Simulation summary

| Formula | Space group | System | Functional | Remark | Result |
|---|---|---|---|---|---|
| ZrBeB | #109 | - | isotropic Eliashberg theory in PBEsol | - | isotropic Eliashberg Tc 1.5 K |
| MgNiSb | Pnma | - | r2SCAN | - | crystal density 6.19 g/cm3; energy above the lowest-energy combination of other phases 50 meV per atom; crystal binding energy relative to isolated atoms 3.36 eV/atom; electronic density of states at the Fermi level N(EF) 0.42 per eV per atom |
| ordered Pd2ZnGa0.5Al0.5 | #166 | - | r2SCAN+rVV10 | - | crystal density 9.69 g/cm3; energy above the lowest-energy combination of other phases 22 meV per atom; crystal binding energy relative to isolated atoms 4.15 eV/atom; electronic density of states at the Fermi level N(EF) 0.34 per eV per atom |
| scandium oxide chloride (ScOCl) | #59 | - | r2SCAN | - | high-frequency dielectric constant 3.47 |
| BaCu2Ga | #194 | - | r2SCAN | - | ΔHf -0.25 eV/atom |
| TlNi2S3 | #166 | - | r2SCAN, of the electrons alone, at long wavelengths | - | index of refraction 3.960; refractive index anisotropy (Δn) 0.863 |
| CaMgPb2 | #123 | wavelength: 532, thickness: 10 | PBEsol | - | smallest eigenvalue of the plasma frequency tensor 6.32 eV; ratio of the two largest principal plasma energies (smaller/larger) 1; reflectance at 532 nm 63 %; −ε′/ε″ (532 nm) 0.82; lightness in CIE L*a*b* colour space 85; CIE a* 3 |
| Si5B2O13 | #5 | - | r2SCAN+rVV10 | - | ΔHf -2.90 eV/atom |
| zirconium(III) chloride (ZrCl3) | #12 | - | HSE06+D3 | - | volume per atom 24.8 A^3/atom |
| YGe3 | #63 | - | r2SCAN | - | volume per atom 20.7 A^3/atom |
| NH4In2I3 | #156 | - | r2SCAN+rVV10 | - | pressure coefficient of the mean refractive index 86.21 10⁻³ per GPa; highest photoelastic stress coefficient 137.3 per TPa; maximum acousto-optic figure of merit M2 for longitudinal waves 647.86 10⁻¹⁵ s³/kg; maximum Brillouin figure of merit n⁷p²/(ρv) 2359.9 10⁻⁹ m² s/kg |
| YAgMgS3 | #156 | gap: HSE06, wavelength: 589, thickness: 500 | PBEsol with independent particles and HSE06's gap, at 589 nm | - | refractive index at 589 nm (for photon energies below the direct gap) 2.56; birefringence at 589 nm (if below the direct band gap) 0.018 |
| HfSiO | P4/nmm | - | r2SCAN | - | crystal density 9.51 g/cm3; energy above the lowest-energy combination of other phases 353 meV per atom; crystal binding energy relative to isolated atoms 6.46 eV/atom; electronic density of states at the Fermi level N(EF) 0.15 per eV per atom |
| aluminium thiophosphate (AlPS4) | #82 | - | r2SCAN+rVV10 | - | crystal density 2.33 g/cm3; energy above the lowest-energy combination of other phases -15 meV per atom; crystal binding energy relative to isolated atoms 3.95 eV/atom |
| BaPtHgIn2 | #107 | - | r2SCAN+rVV10 | - | net spin moment 0.00 Bohr magnetons per atom |
| RbCl5 | #194 | - | HSE06, on the structure from r2SCAN+rVV10 | - | HSE06 electronic dielectric constant 3.67 |
| TiAl2 | I41/amd | - | r2SCAN | - | ΔHf -0.47 eV/atom |
| LiMnTe2 | #156 | - | r2SCAN | the magnetic order is undecided | maximum atomic magnetic moment μ_max 4.20 μ_B; magnetisation μ0M 0.39 T; abs((N_↑ − N_↓)/(N_↑ + N_↓)) at EF 48 %; E(lowest non-FM order) − E(FM) 1 meV per magnetic atom |
| KNb3S6 | P21/m | wavelength: 555, thickness: 200 | PBEsol | - | CIELAB yellow-blue coordinate b* -12; CIE 1976 a,b chroma 12; α_sol (flat surface) 72 %; visible light transmittance of a film 200 nm thick 10 %; hyperbolic bandwidth 0.33 eV; polarization-dependent reflectance difference (555 nm) 7 points |
| LaTa2O5N | #123 | - | HSE06 | - | calculated Eg (direct) 2.61 eV |
| Tl3SbTe3 | #1 | gap: HSE06, wavelength: 589, thickness: 500 | r2SCAN+rVV10 with independent particles and HSE06's gap, where absorption reaches 1 per μm | by direct transitions alone, 0.48 eV above the indirect gap | threshold energy hν for an absorption coefficient of 1 per micron 1.29 eV |
| ScGeS3 | #148 | - | rev-vdW-DF2 | - | dominant Raman peak position (shifts > 50 cm⁻¹) 285 cm-1; highest Γ-point phonon frequency without LO–TO splitting 364 cm-1 |
| LiScB2C2 | #187 | - | r2SCAN | - | volume per atom 8.4 A^3/atom |
| CsBaBi | #62 | - | r2SCAN+rVV10, under hydrostatic pressure | - | bulk modulus under hydrostatic pressure 17 GPa |